DFT results

optB88-vdW run on Li2BaCaAs2 (space group #164) (remark: without LO-TO splitting) finished: highest phonon wavenumber at q = 0 (without LO–TO splitting) = 411 cm^-1
PET-OMat-S (machine-learned potential) run on NbNi3 (space group #221) (remark: without LO-TO splitting) finished: highest phonon wavenumber at q = 0 (without LO–TO splitting) = 241 cm^-1